First-principles data

With vdW-DF-cx, we obtain for NiTlTe (C2/m) (on the lattice of NiTlSe) an electronic density of states near the Fermi level (within about 0.2 eV) of 0.377 states/eV per atom.
With PBEsol, we obtain for Mn2SnPb3 (Fmm2) (biaxial ε∥ = +2.4%, (001) plane) a net magnetization of 1.06 μ_B/atom.
With rVV10, we obtain for 1T-SiTe2 a volume per atom of 28.7 A^3/atom.
With optB88-vdW, we obtain for SrAg2S2 (I4/mmm) a second-order elastic constant C13 of 38.20 GPa, a second-order elastic constant C33 of 109.4 GPa, a second-order elastic constant C44 of 6.62 GPa, a ν_VRH of 0.370, a polycrystalline longitudinal elastic wave velocity vl of 3.944 km/s and a shear sound speed (polycrystalline) of 1.791 km/s.